DFT results

crystal	symmetry	case	theory	remark	result
MgCd4O5	I-4	-2.25% uniaxial strain along [001], other dimensions held	PBEsol	-	lowest zone-center optical phonon frequency (negative if imaginary) 74.00 1/cm
tetragonal ordered In$_{0.8}$Ga$_{0.2}$P	I$\bar{4}$	-1.5% uniaxial strain along [100]	HSE06	-	volume 24.4 Å^3/atom
trigonal ordered Ge$_{0.25}$Si$_{0.75}$	P$\bar{3}$m1	-	HSE06	-	volume 20.7 Å^3/atom
tetragonal Rh$_3$Pt$_3$Au$_2$Zn$_4$	I4/mmm	-2.4% uniaxial strain along [001]	SevenNet-0 (machine-learned potential)	without LO-TO splitting	top zone-centre optical mode 203 1/cm
orthorhombic K$_2$Li$_2$HfTe$_4$	C222	-	PBEsol	-	static dielectric constant ε$_0$ 10.7
tetragonal CaYNi$_2$	P4/mmm	on the lattice of CaYPt2	r²SCAN	-	electronic density of states near the Fermi level (within about 0.2 eV) 0.600 states/eV per atom; Fermi-surface average of v$_F$ 4.552 10⁵ m/s
B1 lead sulfide	-	+2% biaxial strain in the (111) plane	r²SCAN	-	energy difference ΔE with respect to the unstrained lattice 5.400 meV per atom; mean biaxial stress (tension positive) 1.598 GPa
rhombohedral FeAuF$_6$	R$\bar{3}$	-	r²SCAN+rVV10	doubtful: it relaxed to a cell whose proportions differ from the given one's by over 8%	volume 12.8 Å^3/atom
orthorhombic Cd$_2$Mg$_2$SeTe$_3$	Pmm2	-	PET-OMat-S (machine-learned potential)	without LO-TO splitting	top zone-centre optical mode 262 1/cm
monoclinic Cu$_2$HgIn$_2$Se$_3$S$_2$	Cm	-	PBEsol	-	lowest zone-center optical phonon frequency (negative if imaginary) 25.91 1/cm
monoclinic ordered AlTe$_{0.25}$S$_{0.75}$	Cm	-	r²SCAN+D3(BJ)-ATM	-	mean electronic dielectric constant ε$_∞$ 5.551; static refractive index n(0) averaged over directions 2.356
tetragonal NbPdSi	I4mm	-	rMGGAC	-	electronic density of states near the Fermi level (within about 0.2 eV) 0.508 states/eV per atom; Fermi-surface average of v$_F$ 3.804 10⁵ m/s
orthorhombic Mo$_7$Al	Cmmm	-	PET-OMat-S (machine-learned potential)	-	compression modulus 224 GPa
HfSnO4	C2/m	-	HSE06+BSE	-	RI at 589 nm (incl. excitons) 2.038
LuNi4Ge	F-43m	on the lattice of LuNi4Sn	optB88-vdW	-	electronic density of states near the Fermi level (within about 0.2 eV) 0.931 states/eV per atom
tetragonal BeHgS$_2$	P$\bar{4}$m2	-0.75% uniaxial strain along [001]	HSE06	-	theoretical bandgap 2.01 eV
tetragonal WPd$_6$Zn	P4/mmm	-	PBEsol	-	C33 284.7 GPa; C44 114.1 GPa; Poisson's ratio (Hill) 0.308; polycrystalline P-wave velocity 5.125 km/s; polycrystalline transverse sound velocity 2.700 km/s; Debye temperature from elastic wave velocities 369.3 K
rhombohedral LiScSnPbO$_6$	R3	-	M06-SX	doubtful: it includes the strain energy of another functional's geometry	energy of mixing ΔE$_{mix}$ (reference states: LiScPb$_2$O$_6$ and LiScSn$_2$O$_6$, both in space group R3) 4.595 meV per atom
tetragonal BeZn$_4$Se$_5$	I$\bar{4}$	-	r²SCAN	-	volume 21.5 Å^3/atom
rhombohedral ordered In$_{0.4}$Al$_{0.6}$As	R3m	-	PBEsol	-	C13 35.63 GPa; C33 125.0 GPa; C44 29.30 GPa; Poisson's ratio (Hill) 0.280; empirically predicted hardness H$_V$ 5.049 GPa; polycrystalline P-wave velocity 4.888 km/s
AuAlSe2	P42/m	on the lattice of AgAlSe2	HSE06	-	theoretical smallest direct gap 4.066 eV
rhombohedral WZrC$_2$	R$\bar{3}$m	-	LDA	-	electronic density of states near the Fermi level (within about 0.2 eV) 0.281 states/eV per atom; Fermi-surface average of v$_F$ 6.003 10⁵ m/s
orthorhombic NbW$_2$TiC$_4$	Cmm2	-	PBEsol	-	formation energy -0.18 eV/atom
Mg3CdO4	Cmmm	at 5 GPa	r²SCAN	-	lowest zone-center optical phonon frequency (negative if imaginary) 163.1 1/cm; average κ$_L$ at room temperature 11.29 W/(m K); average κ$_L$ at room temperature (isotopically pure) 11.70 W/(m K)